Q: What does r²SCAN+rVV10 give for hydridodimethylaluminium adsorbed on a-Si₃N₄ with 4.3 NH₂/nm² and 4.3 NH/nm² (1.16 nm² supercell) (remark: one patch of a glass that a learned potential made; the slab has a lower form)?
A: The change in surface dipole moment per simulation cell upon adsorption (positive when its positive end faces outward) is -0.47 e Å, the ΔZPE for adsorption is 0.11 eV and the ΔS_ads (harmonic, 250 °C, 1 bar) is -202 J/(mol K).

Task: estimate the HSE06 result for an O vacancy in amorphous In-Ga-Zn oxide (In:Ga:Zn = 1:3:6) (154-atom sample no. 3, Fermi level at the conduction band minimum, against ½O2) (remark: a learned potential made the glass; not checked against measurements).
Answer: formation energy E^f[X^q] of the lowest-energy site, q = +2 3.12 eV and formation energy E^f[X^q] of the lowest-energy site, q = 0 2.74 eV

Task: estimate the CCSD(T)//ωB97X-D3(BJ) result for the gas-phase dissociative electron attachment e⁻ + SI2 → SI⁻ + I (remark: not checked against measurements).
Answer: thermochemical onset at 0 K -1.01 eV

Task: estimate the LC-ωPBE-D3(BJ)/SMD//B3LYP-D4 result for the aqueous cleavage of the Y-O bond of Y(OH)2(H2O)-OSi(OH)3 (a cluster model of a silicate of Y) by HF with H3O⁺ (3 further explicit waters, etchant at 1 mol/L, its parts already together, a path on which the metal first binds the new group) (remark: this method missed its lab check; includes the metal's uptake of water; the metal may hold too few waters; forms with a further bridge, which can be much lower, were left out).
Answer: Gibbs free energy of the reactant complex relative to the separated reactants at 25 °C -136.7 kJ mol⁻¹, activation free energy from the separated reactants to the first transition state (Y–F bond formation) at 25 °C -123.6 kJ mol⁻¹, free-energy difference at 25 °C (first intermediate, with the bond intact and a non-water entering group attached to the metal, minus separated reactants) -169.7 kJ mol⁻¹, relative Gibbs energy ΔG of INT2 (bond uncleaved, incoming non-water group bound to the metal, 25 °C, separated reactants as zero) -127.6 kJ mol⁻¹ and Gibbs free energy of the product complex relative to the separated reactants at 25 °C -131.7 kJ mol⁻¹

Task: estimate the r²SCAN+rVV10 result for the reaction Hf(NMe2)4 → C8H23HfN4* + H* (by C-H scission; Hf(NMe2)4 = tetrakis(dimethylamido)hafnium) at a full inhibitor layer of HCOOH (bound by HCOOH → CHO2* + ½ H2; 6.7 per nm²), less one molecule per cell, on bare Cu(111) (1.48 nm² cell) (remark: an unconfirmed saddle; the inhibitors move aside, over an unknown barrier).
Answer: transition-state Bader charge of the reacting Cu atom 0.06 e, transition-state Bader charge of the reacting C atom 0.48 e and transition-state Bader charge of the reacting H atom -0.13 e

Task: estimate the HSE06-D3(BJ)//r²SCAN+rVV10 result for the reaction O-H* + Hf(NEtMe)4 → O-Hf(NEtMe)3* + HNEtMe (Hf(NEtMe)4 = tetrakis(ethylmethylamido)hafnium) at a full inhibitor layer of acetic acid (bound by AcOH + OH* → C2H3O2* + H2O; 3.4 per nm²), less one molecule per cell, on amorphous SiO₂ with 4.1 OH/nm² (1.45 nm² supercell) (remark: not checked against measurements; one patch of a glass that a learned potential made; the slab has a lower form).
Answer: ΔE_rxn (separated reactants → adsorbed products) -2.05 eV

Task: estimate the r2SCAN result for vacancy-compensated Nd-doped Pca2₁ HfO₂, Nd on 6.25% of cation sites and vacancies on 1.56% of O sites ((111) film, in-plane biaxial strain +2%, a single quasi-random Hf₃₀Nd₂O₆₃ configuration) (remark: not checked against measurements).
Answer: lattice parameter a 5.321 Å, lattice constant b 5.100 Å and cell length c 5.129 Å

Q: What does ωB97X-D3(BJ) give for gaseous ScMe (name: methylscandium)?
A: The vibrational zero-point energy is 0.899 eV, the lowest harmonic vibrational frequency is 393 cm-1 and the highest harmonic frequency is 3096 cm-1.

Q: What does LDA give for wurtzite ZnO with 4.17% of the anions replaced by Se (σ = 0, Zn₄₈O₄₆Se₂ supercell) (remark: not checked against measurements)?
A: The square of the thickness-mode electromechanical coupling factor kt is 7.1 %.

Q: What does r²SCAN on HSE06 geometries give for a missing Sr atom (v_Sr) in tetragonal strontium titanate (charge -1, spin 1/2, about C1 symmetry, nucleus: O with 2 Ti at 1.88 to 2.07 Å and 2 Sr at 2.65 to 2.71 Å, 2.74 Å from the atom with the most spin, mean of 2 alike) (remark: this charge is never the stable one; some of the distortion may be the host's own; in a test radical the isotropic part was over 25% off the all-electron value)?
A: The isotropic hyperfine interaction with the oxygen-17 nucleus is -5.21 MHz and the ¹⁷O anisotropic hfi parameter (A∥ − a)/2 is -5.91 MHz.

Q: What does ωB97X-D3(BJ) give for gaseous YCl2I (name: dichloroiodoyttrium)?
A: The centre-to-ligand Y–Cl distance is 2.427 Å, the distance between Y and I is 2.767 Å, the Cl-Y-Cl bond angle is 119 degrees and the θ(Cl–Y–I) is 120 degrees.

Task: estimate the r²SCAN+rVV10 on rescaled PBEsol geometries result for the (750) surface plane of tungsten (Im-3m, cubic) (unreconstructed (110) vicinal) (remark: not checked against measurements).
Answer: workfunction 4.7 eV
Experiment gives W (Im-3m) a work function of 4.54 eV (clean, bulk).

Task: estimate the optB88-vdW//r²SCAN+rVV10 result for the reaction O-[C4H12NSi]* + MoO2Br2 → O-MoOBr2(O[C4H12NSi])* at a full inhibitor layer of bis(dimethylamino)dimethylsilane (bound by SiMe2(NMe2)2 + H* → SiC4H12N* + C2H7N; 1.8 per nm²) on amorphous Al₂O₃ with 7.2 OH/nm² (1.11 nm² supercell) (remark: not checked against measurements; from a constrained structure, not a true saddle; one patch of a glass that a learned potential made; the slab has a lower form).
Answer: transition-state energy referenced to the reactants at infinite separation 1.05 eV and reaction barrier from the adsorbed state 2.30 eV

Task: estimate the scalar-relativistic LDA result for a single gas-phase pair of neutral C and Cl atoms (lowest-energy state found, zero impact parameter, as a function of c.m. collision energy) (remark: not checked against measurements).
Answer: minimum internuclear distance at a collision energy of 1 eV 1.197 Å, minimum internuclear distance at a collision energy of 3 eV 1.158 Å, minimum internuclear distance at a collision energy of 10 eV 1.065 Å, minimum internuclear distance at a collision energy of 30 eV 0.926 Å, minimum internuclear distance at a collision energy of 100 eV 0.722 Å and minimum internuclear distance at a collision energy of 300 eV 0.4921 Å

Q: What does LAK give for a stack of monoclinic HfO2(010) between Mo(110) electrodes (interface no. 2) (remark: one small model of the interface; the same calculation in HSE06 failed its lab check)?
A: The E_CBM(oxide) − EF is 1.28 eV.

Task: estimate the rev-vdW-DF2 result for vanadium on Mo's site beside a vacancy of Se in free-standing monolayer 2H-MoSe2 (remark: such values missed their lab check).
Answer: E(1+/0) - E_VBM -0.23 eV, E_CBM - E(1+/0) 1.72 eV, defect level ε(+1/0) with respect to the vacuum level -5.76 eV, E(0/1−) - E_VBM 0.49 eV, E_CBM - E(0/1−) 1.00 eV and defect level ε(0/-1) with respect to the vacuum level -5.04 eV

Q: What does scalar-relativistic ωB97M-V give for a single gas-phase pair of neutral Sn and La atoms (energies in the center-of-mass system, classical scattering by the repulsive branch of the lowest state identified) (remark: not checked against measurements)?
A: The transport cross section at 100 eV is 6.07 Å², the transport cross section at 300 eV is 3.78 Å², the transport cross section at 1000 eV is 2.11 Å² and the transport cross section at 3000 eV is 1.13 Å².

Q: What does HSE06-D3(BJ)//r²SCAN+rVV10 with a ωB97M-V cluster correction give for the reaction SiH3(g) + H* → SiH4(g) (abstraction by a radical) at a surface Si atom at a step's edge on H-terminated Si(001)-(2×1) with nonrebonded SB steps (4.73 nm² surface cell) (remark: not checked against measurements)?
A: The net reaction energy including product desorption, from separated reactants to separated products is -0.58 eV, the pre-desorption reaction energy, from separated reactants to adsorbed products is -0.87 eV and the desorption energy of the volatile product is 0.29 eV.

Q: What does r2SCAN give for As substituting for Si at the coincidence interface of B20 CoSi(001) with O-terminated α-quartz SiO2(0001) (substituting for Si 1.2 Å from the interface plane, one solute atom per 1.54 nm², matched at 8:7 surface cells, rotated by 0°, SiO2 strained by 2.9% and 1.8%) (remark: not checked against measurements; an idealized interface, with no sites tried inside the SiO2; the partner has distorted; the host has moments that may be an artifact; the interface was relaxed in a higher electronic state)?
A: The solute binding energy relative to a substitutional site in bulk CoSi, negative if bound is -1.44 eV.

Task: estimate the harmonic transition-state theory on RPBE//rev-vdW-DF2 result for the reaction CH₂CHCH(CH₂)O* + O* → CH₂CH(O)CHCH* + OH* on the Mo(110) surface.
Answer: log10 of the forward rate coefficient in s⁻¹ per surface site at 200 °C, for unit coverages of the reactants 1.1, log10 of the forward rate coefficient in s⁻¹ per surface site at 300 °C, for unit coverages of the reactants 3.2, log10 of the forward rate coefficient in s⁻¹ per surface site at 400 °C, for unit coverages of the reactants 4.7 and log10 of the reverse rate constant in s⁻¹ at 300 °C, per site at unit coverages 7.4

Q: What does PBEsol give for an atomic N adsorbate on the (0001)-oriented surface of ruthenium (P6₃/mmc, hexagonal) (unreconstructed vicinal (01-19) surface, alternating A and B steps, mean terrace width 10.5 Å, one N per 8.1 Å of step, N in an hcp site at the close-packed A step (square microfacet), bound to 2 step-edge and 1 terrace Ru atoms) (remark: converged only to about 0.04 eV)?
A: The WF shift vs. the pristine surface is 0.09 eV.

Q: What does HSE06 on r²SCAN+rVV10 geometries give for vacancy-compensated Zn-doped Pca2₁ ZrO₂, Zn on 6.25% of cation sites and vacancies on 3.12% of O sites (zero stress, single Zr₃₀Zn₂O₆₂ SQS, homogeneous polarization switching via Pbcm, O ions crossing the cation planes) (remark: includes an atom's hop to another site)?
A: The computed E_gap (at the transition state) is 4.8 eV.

Q: What does PBEsol give for the (32-53) twin grain boundary in WC-structured WC (remark: not checked against measurements)?
A: The ideal work of separation is 5.19 J/m2.

Task: estimate the ωB97X-D3(BJ) result for the prereaction complex for MoO₂Br₂(g) + Si(OH)(OSiH₃)₃(g) → MoO₂(OH)Br(g) + SiBr(OSiH₃)₃(g) (singlet; second reactant: a molecular model of a lone silanol; surface modeled: silica).
Answer: r(Mo–Br) of the scissile bond 2.44 Å, MBO(Mo–Br) for the bond broken during the reaction 0.93, r(Si–O) of the scissile bond 1.67 Å, MBO(Si–O) for the bond broken during the reaction 1.03, Mo-O bond distance (bond that forms during the reaction) 2.37 Å and MBO(Mo–O) for the bond formed during the reaction 0.21

Task: estimate the r2SCAN result for an In atom (bonded to 5 O; to 6 O without the defect; 2.42 Å from the defect) at an O vacancy (charge +2; the missing O was bonded to 3 In and 1 Zn; nearest metals In at 2.3 Å, In at 2.4 Å, In at 2.4 Å, Zn at 2.7 Å and Ga at 3.6 Å) in amorphous 4:1:1 indium-gallium-zinc oxide (remark: not checked against measurements; a learned potential made the glass; includes a lasting rearrangement of the glass; without the cell's charged background, about 0.2 eV higher per unit of positive charge; with the core hole its sign may differ).
Answer: In 1s binding energy shift in the initial-state approximation, relative to the In mean in the pristine film 0.54 eV and In 1s BE shift (initial state only, same atom, defective minus pristine) 0.51 eV

Q: What does r²SCAN-D4/SMD//B3LYP-D4 give for the Hf-O bond-breaking reaction in wet etching of Hf silicate by aqueous HF (cluster model Hf(OH)₃-OSi(OH)₃) (pathway with the entering group first bound to the metal, at 1 M etchant with 3 more explicit waters) (remark: this method missed its lab check; includes the metal's uptake of water; the metal may hold too few waters; forms with a further bridge, which can be much lower, were left out)?
A: The Gibbs free energy of the reactant complex relative to the separated reactants at 25 °C is -62.6 kJ mol⁻¹, the activation free energy from the separated reactants to the first transition state (Hf–F bond formation) at 25 °C is -12.6 kJ mol⁻¹, the free-energy difference at 25 °C (first intermediate, with the bond intact and a non-water entering group attached to the metal, minus separated reactants) is -87.0 kJ mol⁻¹, the free energy of the second transition state (2 hydrogen transfers) with respect to the isolated reactants at 25 °C is -59.4 kJ mol⁻¹, the relative Gibbs energy ΔG of INT2 (bond uncleaved, incoming non-water group bound to the metal, 25 °C, separated reactants as zero) is -57.8 kJ mol⁻¹ and the Gibbs free energy of TS3 (Hf-O bond cleavage) relative to the separated reactants at 25 °C is -30.6 kJ mol⁻¹.

Task: estimate the r²SCAN with HSE06 band edges result for an interstitial W atom (Wᵢ) in PZT 50/50 (R3m, rhombohedral) (remark: a lower state may be missing; spin-orbit coupling matters here, and is left out; less sure for a partly filled d or f shell; an unsure finite-size correction; the host's gap is unsure).
Answer: E(6+/4+) - E_VBM 2.17 eV and E_CBM - E(6+/4+) 1.71 eV

Q: What does PBE0-D3(BJ)//ωB97X-D3(BJ) give for TaF₃(NH₂)⁺ formation from gas-phase TaF₄(NH₂) (e⁻ + TaF₄(NH₂) → TaF₃(NH₂)⁺ + F + 2e⁻) (remark: not checked against measurements)?
A: The thermochemical onset at 0 K is 12.85 eV.

Q: What does scalar-relativistic LDA give for a single gas-phase pair of neutral Mn and Ta atoms (lowest electronic state found, relative to the separated-atom limit) (remark: not checked against measurements)?
A: The V(r = 0.7 Å) is 655.0 eV, the V(r = 0.8 Å) is 360.0 eV and the V(r = 0.9 Å) is 201.7 eV.

Q: What does ωB97M-V/C-PCM//B3LYP-D4 give for the aqueous reaction Si(NHSiH₃)(OSiH₃)(OH)-NHSiH₃ + H2O (Si-N bond cleavage, silicon oxynitride cluster model) (3 additional explicit water molecules, pure water, associative mechanism) (remark: this method missed its lab check; ωB97M-V's Si-N barriers are far below those from measured etch rates)?
A: The effective activation Gibbs energy at 25 °C (maximum rise above the lowest preceding minimum, reactants included) is 94.4 kJ mol⁻¹ and the decadic logarithm of the Eyring–Polanyi rate per bond in s⁻¹ at 25 °C in neat water is -3.7.

Task: estimate the r²SCAN + spin-orbit coupling result for IrNbSi (Pnma, orthorhombic) (at the r2SCAN equilibrium geometry, lattice constants ordered b < a < c).
Answer: resistivity–mean free path product for transport along a, constant-λ approximation 49.8 ×10⁻¹⁶ Ω m², ρλ along the b axis at constant λ 41.3 ×10⁻¹⁶ Ω m², c-axis ρ₀λ figure of merit in the constant-mean-free-path approximation 68.3 ×10⁻¹⁶ Ω m² and ρλ (constant λ, from direction-averaged σ) 50.9 ×10⁻¹⁶ Ω m²

Q: What does DD-r²SCAN give for Lu incorporated on the Hf sublattice (Lu_Hf) in m-hafnium oxide (total magnetic moment 2 μB for q = +1 and 1 μB for q = 0) (remark: the same atoms are lower as another defect; the host also self-traps holes; such values missed their lab check)?
A: The vertical excitation energy from the VBM to the defect level, initial charge state +1 is 1.92 eV.